Simulation summary

MgGeN2 [R-3m] was studied in vdW-DF2, where its volume equals 15 Å³ per atom.
Within optB86b-vdW, NbCoNiAl [F-43m] is found to have a total magnetic moment per atom of 0.2 Bohr magnetons per atom.